| compound | space group | system | method | remark | result |
|---|---|---|---|---|---|
| bare Pd(111) slab | - | Cl atom (bonded to Mo, and to Pd of the surface; one of 2 alike) of intact adsorbed MoO2Cl2, surface coverage 0.95 nm⁻² | RPBE ΔSCF on r²SCAN+rVV10 geometries | not checked against measurements; at best metastable, as a reacted form is lower | ΔBE(Cl 2p3/2) vs. Cl bonded to Mo in MoO2Cl2(g) (adsorbate-free surface work function Φ added) -3.12 eV |
| Si-Si bond-breaking attack of HF2⁻(aq) on the Si(OH)3-SiH(SiH3)2 cluster model of silicon | - | 3 extra explicit H2O, [etchant] = 1 M, associative pathway | LC-ωPBE-D3(BJ)/SMD//B3LYP-D4 | this method missed its lab check | product-complex free energy at 25 °C, referenced to the free reactants -83.1 kJ mol⁻¹ |
| amorphous oxide with a metal composition of In:Ga:Zn = 1:1:4 | - | O atom (bonded to 1 In, 1 Ga and 2 Zn at 1.87 to 2.14 Å) (the higher in coupling of 2 such), pristine structure from quench run 5 | LAK on r²SCAN geometries | such values missed their lab check; a learned potential made the glass | ¹⁷O QCC (C_Q) 2.88 MHz |
| gas-phase reaction Al(CH3CH(CH3)O)(CH3)2 + SiCl(OSiH3)3 → Al(CH3CH(CH3)O)(CH3)Cl + Si(CH3)(OSiH3)3 | - | second reactant: a molecular model of a chloride; surface modeled: silica | r²SCAN-D4//ωB97X-D3(BJ) | not checked against measurements; the pair has a much lower bound form, so the molecule may stay on the site instead | enthalpy change of the reaction at 298 K -75.7 kJ mol⁻¹ |
| Si(100)-(2×1), with one F on each dimer atom | - | C atom (in C9H17HfN2; bonded to H, 2 C and Hf; one of 5 alike) of reacted HfCp(NMe2)3 (split into C9H17FHfN2 (with F from the slab, with no bond to the surface) and C2H6N (on Si)), coverage 0.85 per nm² | HSE06 ΔSCF on r²SCAN+rVV10 geometries | its lab check passed, but had no case like this; other products may be lower | C 1s core ionization energy (relative to the vacuum level of the surface with no adsorbate, calibrated using one experimental peak) 290.52 eV |
| Cu(hfac)(cod)* → Cu(cyclo[CH2CH2CHCHCH2CHCHCH])(hfac)* + H* on θ-CuAl2(001), Al-terminated, + 3.8 C2H5/nm² | - | 1.83 nm² cell, cod: 1,5-cyclooctadiene, hfac: hexafluoroacetylacetonate | harmonic transition-state theory on r²SCAN+rVV10//rev-vdW-DF2 | the same calculation in rev-vdW-DF2 missed its lab check on clean surfaces' barriers; the surface itself rearranges; the layer rearranges into a higher form than its reference, and a lower one may exist; may be too fast, as any rise to the separated fragments isn't counted | log10 of the reactive sticking probability at 300 °C, assuming no blocking by the layer 0.0 |
| orthorhombic dinickel silicide (Ni2Si) | No. 62 | freestanding (010) thin film (t = 0.74 nm), 4-layer slab at 300 K, current in the [001] direction | PBEsol on rescaled r²SCAN geometries | not checked against measurements | G_ball/W 6.75 G₀/nm; area-normalized ballistic conductance 0.708 ×10¹⁵ S/m²; ratio of ballistic conductance per cross-sectional area to that of the bulk 1.16; conductivity relative to bulk at the same constant relaxation time 0.757 |
| Si2H6* → SiH3SiH2* + H*, Ni/Si-terminated NiSi(111), 1.3 iPr-amd nm⁻² precoverage | - | 1.54 nm² cell, iPr-amd: N,N'-diisopropylacetamidinate | r²SCAN+rVV10//rev-vdW-DF2 | not checked against measurements; an adsorbed state may be short-lived | reaction energy for separately adsorbed reactants and products -1.66 eV |
| non-crystalline Ga-Zn oxide of metal composition Ga:Zn = 1:2 | - | Zn atom (bonded to 3 O; to 4 O without the defect; 3.00 Å from the defect) at interstitial H (charge -1; as a hydroxyl; nearest metals Zn at 2.4 Å, Ga at 2.6 Å, Zn at 2.6 Å, Ga at 2.6 Å and Zn at 3.0 Å) | r²SCAN | not checked against measurements; a learned potential made the glass; metals trap two of the electrons, and in HSE06 such forms are almost never as stable as charge +1; without the cell's charged background, about 0.2 eV higher per unit of positive charge; with the core hole its sign may differ | initial-state Zn 1s core-level shift (CLS) from the mean Zn binding energy in the defect-free film 0.35 eV; defect-induced initial-state shift in the Zn 1s binding energy of the same atom 0.54 eV |
| silanol-terminated SiO2(101) in the α-cristobalite structure, α_OH = 4.9 OH/nm² (single silanols only) | - | reaction O-Sb(OEt)2* + H2O → O-Sb(OH)(OEt)* + EtOH (co-reactant's ligand exchange; following O-H* + Sb(OEt)3 → O-Sb(OEt)2* + EtOH; the grafted Sb is bonded to one O of the surface), 1.63 nm² slab cell | RPBE//r²SCAN+rVV10 | r2SCAN+rVV10 missed its lab check on barriers | forward reaction barrier from the adsorbed state 0.84 eV; ΔE_TS with reactants at infinite separation as reference 0.51 eV; ΔE‡_rev (adsorbed products) 0.03 eV; overall reaction barrier, maximum energy rise from any state to a subsequent state, including product desorption 0.84 eV |
| a-Al2O3/a-InGaZn4O7 stack | - | Zn atom (bonded to 1 N at 1.90 Å and 3 O at 1.96 to 2.18 Å; bonded to the added N; 0.1 Å into the amorphous Al2O3 from the interface) at an O vacancy with 2 N in place of 2 O beside it (charge 0; 0.7 Å into the amorphous Al2O3 from the interface) in a stack | HSE06 ΔSCF | atoms' shifts narrowly missed their lab check; one small model of the interface; includes a wider rearrangement of the stack; atoms move off their sites; includes this model's interface dipole | zinc 2p binding energy minus its average over the interior of the amorphous InGaZn4O7 lacking the defect 0.41 eV |
| the reaction CHF2* → CF2* + H* on Rh(100) | - | - | RPBE//rev-vdW-DF2 | not checked against measurements | reaction energy for separately adsorbed reactants and products -0.43 eV |
| amorphous InGaZnO4 quenched at 3 K/ps | - | In atom (bonded to 6 O; 3.87 Å from the defect) at interstitial H (charge -1; as a hydroxyl; nearest metals Ga at 2.4 Å, Ga at 2.4 Å, Zn at 2.6 Å, Ga at 3.2 Å and Ga at 3.3 Å) | LAK on r²SCAN geometries | such values missed their lab check, which had only other elements; a learned potential made the glass; it may ionize in a larger cell; metals trap two of the electrons, and in HSE06 such forms are almost never as stable as charge +1 | ¹¹⁵In NQCC (C_Q) -254 MHz |
| a-HfO2/a-InGaZn4O7 stack | - | O atom (bonded to 1 Ga at 1.85 Å, 2 Zn at 1.91 to 2.08 Å and 1 In at 2.40 Å; 2.4 Å from the defect's centre; 3.5 Å into the amorphous InGaZn4O7 from the interface) at an O vacancy (charge +2; 2.7 Å into the amorphous InGaZn4O7 from the interface) in a stack | PBEsol ΔSCF on HSE06 geometries | atoms' shifts narrowly missed their lab check; one small model of the interface; includes a wider rearrangement of the stack | O 1s binding energy shift with respect to the same atom without the defect 0.25 eV; O 1s chemical shift due to initial-state effects, relative to the same atom in the defect-free system 0.26 eV; final-state (screening) contribution to the O 1s binding energy shift relative to the same atom in the defect-free structure -0.01 eV |
| Ge_3≡Ge• + Cl near the SiO2/Ge(001) interface | - | z = 1.0 Å into Ge, with z = 0 at interface 2 | HISS | one site in one model; shallow levels aren't counted; a lower structure may be missing | stable defect charge state q from VBM to CBM of Ge 0.00 e |
| single Cl-for-O substitution in an amorphous oxide with cation composition In:Ga:Zn = 10:1:1 | - | at the position of a host O atom formerly bound to In (2.01 Å), In (2.12 Å) and In (2.14 Å) | r²SCAN | a learned potential made the glass; not checked against measurements; one site in one model; one of its charges may have a lower form; includes a lasting rearrangement of the glass; in a larger cell the conduction band may take its electrons | charge-state transition level (+1/−1) under the CBM -1.08 eV |
| amorphous In2O3 (a-In2O3) | - | In atom (bonded to 6 O at 2.05 to 2.32 Å), pristine structure from quench run 5 | LAK on r²SCAN geometries | such values missed their lab check, which had only other elements; a learned potential made the glass | ¹¹⁵In NQCC (C_Q) -147 MHz |
| the reaction CO* → C* + O* on Si-terminated NbSi2(10-12) precovered with 13.7 Si per nm² | - | 1.53 nm² cell | RPBE//rev-vdW-DF2 | the surface itself rearranges; the layer has a lower arrangement that the search missed | barrier height from the adsorbed reactant to the transition state 0.81 eV |
| monoclinic hafnia | - | Ba-for-Hf substitution adjacent to an O vacancy, charge 0, on the O site with 3 Hf at 2.04 to 2.14 Å, atom: Ba with 8 O at 2.38 to 3.24 Å, part of the defect | r²SCAN | - | QTAIM atomic charge of Ba in the ground state 1.56 e |
| amorphous Ga-Zn oxide (Ga:Zn = 1:1) | - | O atom (bonded to 1 Ga and 3 Zn; 3.33 Å from the defect) at an O vacancy (charge 0; the missing O was bonded to 1 Ga and 3 Zn; nearest metals Zn at 1.6 Å, Zn at 1.6 Å, Zn at 1.9 Å, Ga at 2.2 Å and Ga at 3.2 Å) | r²SCAN | such values missed their lab check; a learned potential made the glass | ¹⁷O QCC (C_Q) -2.58 MHz; η (EFG) 0.80 |
| Ca and Ti co-doped wurtzite AlN (16.7% and 16.7% of cation sites, respectively) | - | (0001) epitaxial film, biaxial strain of -1%, alloy modelled by one Al32Ca8Ti8N48 SQS, spatially uniform P reversal passing through hexagonal BN-like layers | LDA | not checked against measurements | ΔE_sw (switching barrier) 355.6 meV per formula unit; end-point energy difference of the switching path (final minus initial) at fixed dopant arrangement -5.8 meV per formula unit; half the switched polarization along c 124.7 μC/cm2 |
| gaseous MoCl(CO)4 | - | name: tetracarbonylchloromolybdenum | binary-encounter-Bethe (BEB) theory on G0W0 levels//ωB97X-D3(BJ) | not checked against measurements | total electron ionization cross section at 70 eV 20.7 Å²; total electron ionization cross section at 100 eV 20.6 Å²; total electron ionization cross section at 200 eV 17.0 Å²; total electron ionization cross section at 500 eV 10.3 Å²; total electron ionization cross section at 1000 eV 6.35 Å² |
| hexagonal La2O3 | P-3m1 | N on O's site next to Si on La's site, charge +2, on the O site with 4 La at 2.37 to 2.45 Å | r²SCAN | such values missed their lab check, which had only other elements | La 3d E_B(defective) − E_B(pristine) in the initial-state picture for an atom 2.9 Å from the defect centre 0.26 eV; initial-state ΔE_B(La 3d), defective minus perfect crystal, for a single atom 3.3 Å from the defect centre (lower signed value of 2 site types there) 0.11 eV; initial-state chemical shift of the lanthanum 3d binding energy, referenced to the perfect lattice, for the atom with the higher value of 2 distinct kinds lying 3.3 Å from the centre of the defect 0.23 eV; La 3d E_B(defective) − E_B(pristine) in the initial-state picture for an atom 3.4 Å from the defect centre 0.10 eV; La 3d E_B(defective) − E_B(pristine) in the initial-state picture for an atom 3.8 Å from the defect centre 0.50 eV; La 3d E_B(defective) − E_B(pristine) in the initial-state picture for an atom 4.1 Å from the defect centre 0.27 eV |
| HfC | Fm-3m | in tension along [100], other stresses relaxed | r²SCAN | not checked against measurements; in r2SCAN an instability sets in before the peak | engineering strain corresponding to the ideal tensile strength 20 % |
| 3C-gallium phosphide | - | O-for-P substitution adjacent to a Zn-for-Ga substitution, charge -1, spin 1/2, about Cs symmetry, nucleus: P with 4 Ga at 2.35 to 2.39 Å, 2.39 Å from the atom with the most spin | r²SCAN on HSE06 geometries | this charge is never the stable one; the isotropic part lacks core polarization | ³¹P isotropic hyperfine interaction a_iso 93.8 MHz; dipolar ³¹P hyperfine coupling T (A∥ = A_iso + 2T) 13.9 MHz |
| zinc-blende gallium arsenide | - | B-for-Ga substitution adjacent to a H interstitial defect, charge -1, C3v symmetry, atom: the defect's H, with 1 B as neighbours | r²SCAN | - | maximum eigenvalue of the atom's 3×3 on-site Hessian block (all other atoms frozen) 20.6 eV/Å²; middle eigenvalue of the on-site force-constant matrix with all other atoms held fixed 3.60 eV/Å²; self-force constant along the softest principal axis with the rest of the lattice frozen 3.60 eV/Å²; harmonic ZPE(H) − ZPE(D) 77 meV |
| trigonal ditantalum nitride (Ta2N) | No. 164 | free-standing [0001] NW (diameter 0.79 nm), 18 atoms/cell, cell formula Ta12N6, 300 K, I ∥ wire axis | RPBE on rescaled r²SCAN geometries | not checked against measurements | conductance in the ballistic limit (Fermi energy shifted by -0.2 eV) 1.23 G₀; conductance in the ballistic limit (Fermi energy shifted by -0.1 eV) 1.29 G₀; conductance in the ballistic limit (Fermi energy shifted by +0.1 eV) 1.42 G₀; conductance in the ballistic limit (Fermi energy shifted by +0.2 eV) 1.86 G₀ |
| CH3CHCH2 adsorbed on Si/Ti-terminated C54-TiSi2(131) (axes a < b < c) | - | - | rev-vdW-DF2 | - | adsorption zero-point energy difference, adsorbed minus free state 0.04 eV; net atoms-in-molecules (AIM) charge of the adsorbate -1.27 e; work function change upon adsorption at one adsorbate per 1.11 nm² -0.32 eV; top harmonic vibrational frequency of the adsorbed species 2995 cm-1 |
| reaction MoH2(EtCp)2* → MoH(EtCp)2* + H* on Mo(110) precovered with 1.7 (EtCp) per nm² | - | simulation cell of 1.75 nm² in the surface plane | RPBE//rev-vdW-DF2 | - | E_TS relative to the gas-phase reactant -0.32 eV; E_TS(covered) − E_TS(clean), both relative to the gas phase 1.64 eV |
| non-crystalline In-Ga oxide of metal composition In:Ga = 1:5 | - | Ga atom (bonded to 4 O; 3.49 Å from the defect) at an O vacancy holding one H (charge +1; as H on metal; the missing O was bonded to 3 Ga; nearest metals Ga at 2.0 Å, Ga at 2.1 Å, Ga at 2.2 Å, In at 3.5 Å and In at 3.7 Å) | HSE06 on r²SCAN geometries | such values missed their lab check; a learned potential made the glass | ⁷¹Ga quadrupole coupling constant (C_Q) 22.6 MHz |
| aq. ClO⁻ oxidation of SiH(GeH3)2-GeH3 (Si-Ge bond, cluster model for SiGe) | - | 3 additional explicit water molecules, 1 M etchant, stepwise oxidation | PBE0-D3(BJ)/SMD//B3LYP-D4 | this method missed its lab check; only the oxidant's O transfer was searched, and its Cl transfer may be much faster; ωB97M-V's barriers for Ge and SiGe are far above those from measured etch rates | Gibbs free energy barrier at 25 °C (largest rise from the reactants or any preceding minimum) 58.1 kJ mol⁻¹; log10 of the per-bond transition state theory rate in s⁻¹ at 25 °C in 1 M etchant 2.6 |
| reaction Ti(cyclo[CCHCHCHCHCH])(C6H6)* → Ti(C6H6)* + cyclo[CCHCHCHCHCH]* on Si-terminated TiSi(210) (axes b < c < a) | - | - | harmonic transition-state theory on r²SCAN+rVV10//rev-vdW-DF2 | the same calculation in rev-vdW-DF2 missed its lab check on barriers; the saddle has no imaginary mode on a rigid slab | log10 of the reverse reaction rate per site in s⁻¹ at unit coverages and 300 °C 7.7 |